Simulation summary

r2SCAN+U, with HSE06's ε∞ run on β-manganese pyrovanadate finished: highest zone-centre vibrational frequency including the LO shift = 1002 cm⁻¹, largest principal refractive index = 2.27
r2SCAN+U, with PBEsol+U's ε∞ run on Co2Te3O8 (C2/c) finished: highest zone-centre vibrational frequency including the LO shift = 749 cm⁻¹, static birefringence = 2.023
r2SCAN+U+rVV10, with HSE06's ε∞ run on Gd2W4O15 (P21/c) finished: highest zone-centre vibrational frequency including the LO shift = 1017 cm⁻¹, total hyperbolic bandwidth = 338 cm⁻¹
r2SCAN+U, with HSE06's ε∞ run on Ca2Mo3O8 (No. 2) finished: highest zone-centre vibrational frequency including the LO shift = 739 cm⁻¹, largest principal refractive index = 2.32